Computed values

Within vdW-DF2, adsorbed BCl2 on bare Cu(111) (molecularly adsorbed at 1.14 per nm²) (remark: the same calculation in r2SCAN+rVV10 missed its lab check) is found to have an E_ads (negative for stable adsorption) of -1.80 eV.
Sn(NMe2)4 adsorbed on Si(100)-(2×1), with one H on each dimer atom (coverage 0.85 per nm², intact) was studied in ωB97M-V//r2SCAN+rVV10 (remark: not checked against measurements; at best metastable, as a reacted form is lower in r2SCAN+rVV10), where its E_ads (negative for stable adsorption) equals -0.80 eV.
Hf(OtBu)4 adsorbed on bare β-Mo2N(001) (molecularly adsorbed at 0.69 per nm²) was studied in r2SCAN+rVV10 (remark: this method missed its lab check; the surface is metastable, as it has a lower form), where its E_ads (negative for stable adsorption) equals -4.57 eV.
SiCl4 adsorbed on hydroxylated wurtzite ZnO(10-10), with 3.0 terminal OH, 3.0 bridging OH and 3.0 H2O per nm² (coverage 0.75 per nm², intact) was studied in rev-vdW-DF2//r2SCAN+rVV10 (remark: not checked against measurements; partly dissociated, with a bond stretched by over 18%; at best metastable, as a reacted form is lower in r2SCAN+rVV10; a bond of the surface opens), where its E_ads (negative for stable adsorption) equals -0.37 eV.
CoCl2 on the (0001) surface of cobalt was studied in RPBE//rev-vdW-DF2 (remark: the same calculation in rev-vdW-DF2 missed its lab check), where its adsorption energy (negative values indicate binding) equals -1.99 eV and its formation energy w.r.t. Co(s) + HCl(g) + H2(g) equals -1.07 eV.
Within RPBE-D3//r2SCAN+rVV10, clean alpha-phase Al2O3(0001) substrate after HCHO adsorption (molecularly adsorbed at 0.73 per nm²) is found to have an E_ads (negative for stable adsorption) of -1.39 eV.
chlorine adatom on the (110) face of NiAl with both aluminum and nickel in the terminating layer was studied in RPBE//rev-vdW-DF2 (remark: the same calculation in rev-vdW-DF2 missed its lab check), where its adsorption energy (negative values indicate binding) equals -2.77 eV and its E_form using HCl gas and H2 gas as references equals -0.57 eV.
Within HSE06-D3//r2SCAN+rVV10, SiMe3Cl adsorbed on bare Si0.5Ge0.5(100), with buckled dimers (p(2×2)) (molecularly adsorbed at 0.82 per nm²) (remark: the same calculation in r2SCAN+rVV10 missed its lab check; one random arrangement of the alloy; at best metastable, as a reacted form is lower in r2SCAN+rVV10) is found to have an E_ads (negative for stable adsorption) of -0.81 eV.
Within ωB97M-V//r2SCAN+rVV10, MeOH adsorbed on amorphous HfO2 with 6.7 F per nm² (coverage 0.84 per nm², intact) (remark: not checked against measurements; one small patch, and a learned potential made the glass; the surface is metastable, as it has a lower form; a bond of the surface opens) is found to have an E_ads (negative for stable adsorption) of -1.46 eV.
SiCl4_ad on the Si termination of tetragonal MoSi2(112) already bearing N adatoms at an areal density of 7.3 nm⁻² (cell cross-section 1.24 nm^2) was studied in optB88-vdW//rev-vdW-DF2 (remark: the same calculation in rev-vdW-DF2 missed its lab check on clean surfaces; the surface itself rearranges; the layer has a lower arrangement that the search missed; may include a further rebuilding of the surface), where its adsorption energy (negative values indicate binding) equals -0.65 eV and its change in adsorption energy relative to the clean surface (positive = weaker binding) equals -0.14 eV.
butanal adsorbed on 4H-SiC(0001), with one OH on each top Si atom (molecularly adsorbed at 1.02 per nm²) was studied in r2SCAN+rVV10 (remark: not checked against measurements; an idealized termination), where its E_ads (negative for stable adsorption) equals -0.50 eV.
Cu(hfac)2 adsorbed on Al-terminated θ-CuAl2(001) precovered with 3.8 CH3 per nm² (1.83 nm² cell, hfac: hexafluoroacetylacetonate) was studied in rev-vdW-DF2 (remark: this method missed its lab check on clean surfaces; the surface itself rearranges; it may split as it lands; the search may have missed a lower arrangement of the layer), where its adsorption energy (negative values indicate binding) equals -5.69 eV.
imidazole adsorbed on α-cristobalite SiO2(101) with 2.4 OSiMe3 and 2.4 OH per nm² (molecularly adsorbed at 0.61 per nm²) was studied in HSE06-D3//r2SCAN+rVV10 (remark: not checked against measurements; one of several forms of this termination), where its E_ads (negative for stable adsorption) equals -0.88 eV.
Within RPBE-D3//r2SCAN+rVV10, RuCp2 adsorbed on a free monolayer of WSe2 (molecularly adsorbed at 0.66 per nm²) (remark: not checked against measurements) is found to have an E_ads (negative for stable adsorption) of -0.58 eV.
SiO* on the Ni-terminated δ-Ni2Si(100) surface (axes b < a < c) was studied in r2SCAN+rVV10//rev-vdW-DF2 (remark: the same calculation in rev-vdW-DF2 missed its lab check), where its adsorption energy (negative values indicate binding) equals -2.93 eV and its ΔE_f (vs. H2O(g), SiH4(g), H2(g)) equals -1.17 eV.
Within RPBE//rev-vdW-DF2, Al(CH3CH(CH2)CH3)2I* on Al-terminated Al3Ti(110) (remark: the same calculation in rev-vdW-DF2 missed its lab check; some starts fell apart, so it may be short-lived) is found to have an adsorption energy (negative values indicate binding) of -0.03 eV and a formation energy taking Al(s), CH4(g), HI(g) and H2(g) as the reference states of 5.31 eV.
Within r2SCAN+rVV10, CH3COOH/AlN(10-10) (clean surface) (molecularly adsorbed at 1.08 per nm²) (remark: not checked against measurements; at best metastable, as a reacted form is lower in r2SCAN+rVV10) is found to have an E_ads (negative for stable adsorption) of -2.29 eV.
Within r2SCAN+rVV10//rev-vdW-DF2, Rh(acac)(CO)2 adsorbed on Rh(111) precovered with 5.7 NH per nm² (1.57 nm² cell, acac: acetylacetonate) (remark: the same calculation in rev-vdW-DF2 missed its lab check on clean surfaces; the slab's lower magnetic state isn't used) is found to have an adsorption energy (negative values indicate binding) of -2.94 eV and a change in adsorption energy relative to the clean surface (positive = weaker binding) of 1.01 eV.
RuF3 adsorbed on Al-terminated RuAl(100) precovered with 9.3 Al per nm² (1.07 nm² cell) was studied in RPBE//rev-vdW-DF2 (remark: the same calculation in rev-vdW-DF2 missed its lab check on clean surfaces; a bond is so stretched that an adsorbate may be little more than its pieces; an adsorbed state may be short-lived), where its adsorption energy (negative values indicate binding) equals -6.23 eV.
acetylacetone (enol) adsorbed on β-Si3N4(0001) with 6.0 OH and 6.0 NH per nm² (coverage 0.67 per nm², intact) was studied in r2SCAN+rVV10 (remark: not checked against measurements; the surface is metastable, as it has a lower form), where its E_ads (negative for stable adsorption) equals -0.80 eV.
Within HSE06-D3//r2SCAN+rVV10, BuSH adsorbed on bare monoclinic WO3(001) (molecularly adsorbed at 0.92 per nm²) (remark: not checked against measurements) is found to have an E_ads (negative for stable adsorption) of -1.31 eV.
RuO4 adsorbed on Ru(0001) precovered with 7.9 NH per nm² (1.02 nm² cell) was studied in optB88-vdW//rev-vdW-DF2 (remark: the same calculation in rev-vdW-DF2 missed its lab check on clean surfaces; the layer rearranges into a higher form than its reference, and a lower one may exist; an adsorbed state may be short-lived), where its adsorption energy (negative values indicate binding) equals -3.48 eV.
H2O adsorbed on Ir(111) precovered with 13.6 F per nm² (1.03 nm² cell) was studied in r2SCAN+rVV10//rev-vdW-DF2 (remark: the same calculation in rev-vdW-DF2 missed its lab check on clean surfaces), where its adsorption energy (negative values indicate binding) equals -2.32 eV and its change in adsorption energy relative to the clean surface (positive = weaker binding) equals -1.62 eV.
AlH2(Me-amd) adsorbed on Al/Co-terminated CoAl(110) (Me-amd: N,N'-dimethylacetamidinate) was studied in rev-vdW-DF2 (remark: this method missed its lab check), where its adsorption energy (negative values indicate binding) equals -3.72 eV and its formation energy taking Al(s), CH4(g), NH3(g) and H2(g) as the reference states equals 0.39 eV.